Computed values

diamond cubic Si (Fd-3m), Cu on Si's site, charge -2, spin 1/2, about Cs symmetry, nucleus: Si with 4 Si at 2.36 to 2.37 Å, 5.72 Å from the atom with the most spin, mean of 2 alike by r²SCAN on HSE06 geometries -> local spin population from Voronoi analysis 0.038 electrons